Simulation summary

[PBE] antifluorite Na₂O, +2.4% uniaxial strain along [111], other dimensions held: E_strained − E_unstrained = 1.712 meV/atom, longitudinal stress in uniaxial tension (+) or compression (−) = 1.680 GPa
[PBEsol] MgZn2O3 (Imm2), +2.4% uniaxial strain along [001]: E_strained − E_unstrained = 1.184 meV/atom
[MACE-MPA-0 (machine-learned potential)] NbWMo6 (Pmmm), +3.6% uniaxial strain along [100]: E_strained − E_unstrained = 26.41 meV/atom, longitudinal stress in uniaxial tension (+) or compression (−) = 14.18 GPa
[PET-MAD-S 1.6 (machine-learned potential)] CuS (P4₂/mmc), +1% biaxial strain in the (001) plane: E_strained − E_unstrained = 1.185 meV/atom, mean in-plane stress σ_∥ (positive = tensile) = 1.028 GPa